## bilayer SnS$_{2}$ (antiparallel, AbC AcB stacking), compressive normal stress of 4 GPa across the layers, letters run bottom to top, capital letters denote anions
HSE06 on r2SCAN+rVV10 geometries results
remark: not checked against measurements
E$_{VBM}$ relative to the top-surface vacuum level, at k = Γ + 0.41(K − Γ): -7.244 eV
layer 1 character of the valence-band maximum (bottom layer = 1): 50 %
layer 2 character of the valence-band maximum (bottom layer = 1): 50 %
CBM at M vs. vacuum (top surface): -5.004 eV
fraction of the CBM state localized on layer 1 from the bottom: 32 %
fraction of the CBM state localized on layer 2 from the bottom: 68 %

## 5-layer stack of BN in Ab Ba Ac Ba Ab stacking, stacking order: bottom → top, anions: uppercase
LDA results
remark: not checked against measurements
valence band edge referenced to the upper vacuum level: -6.131 eV
conduction band edge with respect to the vacuum level above the slab: -1.971 eV

## 5-layer stack of MoS2 in AbA BcB CaC AcA BaB stacking, stacking order: bottom → top, anions: uppercase
r2SCAN+rVV10 results
remark: not checked against measurements
VBM at Γ relative to the vacuum level above: -5.486 eV
layer 1 character of the valence-band maximum (bottom layer = 1): 3 %
layer 2 character of the valence-band maximum (bottom layer = 1): 20 %
layer 3 character of the valence-band maximum (bottom layer = 1): 40 %
layer 4 character of the valence-band maximum (bottom layer = 1): 31 %
layer 5 character of the valence-band maximum (bottom layer = 1): 6 %

## 5-layer stack of WS2 in AbA CaC BcB AbA BaB stacking, stacking order: bottom → top, anions: uppercase
rev-vdW-DF2 with spin-orbit coupling results
remark: not checked against measurements
VBM at Γ relative to the vacuum level above: -5.266 eV
layer 1 character of the valence-band maximum (bottom layer = 1): 17 %
layer 2 character of the valence-band maximum (bottom layer = 1): 45 %
layer 3 character of the valence-band maximum (bottom layer = 1): 29 %
layer 4 character of the valence-band maximum (bottom layer = 1): 8 %
layer 5 character of the valence-band maximum (bottom layer = 1): 1 %